Computed values

second transition state in the aqueous cleavage of the B-O bond of B(OH)2-OSi(OH)3 (a cluster model of borosilicate glass) by F⁻, 1 further explicit water, etchant at 1 mol/L, associative path; at this point: B-O breaks
functional: ωB97M-V/SMD//B3LYP-D4
WBI of the B–O bond to the leaving group: 0.14
intrinsic atomic orbital (IAO) charge on the B center: 1.01 e
charge of the departing O atom in the intrinsic atomic orbital basis: -1.10 e

second transition state in the aqueous cleavage of the B-O bond of B(OH)2-OSi(OH)3 (a cluster model of borosilicate glass) by HF, 1 further explicit water, etchant at 1 mol/L, associative path; at this point: H transfer
functional: ωB97M-V/SMD//B3LYP-D4
WBI of the B–O bond to the leaving group: 0.76
intrinsic atomic orbital (IAO) charge on the B center: 0.93 e
charge of the departing O atom in the intrinsic atomic orbital basis: -0.92 e

the second transition state in the aqueous cleavage of the B-O bond of B(OH)2-OSi(OH)3 (a cluster model of borosilicate glass) by HF2⁻, 2 further explicit waters, etchant at 1 mol/L, associative path; at this point: B-O breaks and H transfer
functional: ωB97M-V/SMD//B3LYP-D4
WBI of the B–O bond to the leaving group: 0.29
intrinsic atomic orbital (IAO) charge on the B center: 0.98 e
charge of the departing O atom in the intrinsic atomic orbital basis: -0.86 e

the first intermediate in the aqueous cleavage of the B-O bond of B(OH)F-OSi(OH)3 (a cluster model of borosilicate glass) by HF with H3PO4, 3 further explicit waters, etchant at 1 mol/L, its parts already together, associative path; at this point: adduct
functional: ωB97M-V/SMD//B3LYP-D4
WBI of the B–O bond to the leaving group: 0.81
intrinsic atomic orbital (IAO) charge on the B center: 1.00 e
charge of the departing O atom in the intrinsic atomic orbital basis: -0.91 e

first intermediate in the aqueous cleavage of the B-O bond of BF2-OSi(OH)3 (a cluster model of borosilicate glass) by OH⁻ with N(CH3)4⁺, 3 further explicit waters, etchant at 1 mol/L, its parts already together, associative path; at this point: adduct
functional: ωB97M-V/SMD//B3LYP-D4
WBI of the B–O bond to the leaving group: 0.81
intrinsic atomic orbital (IAO) charge on the B center: 0.98 e
charge of the departing O atom in the intrinsic atomic orbital basis: -0.92 e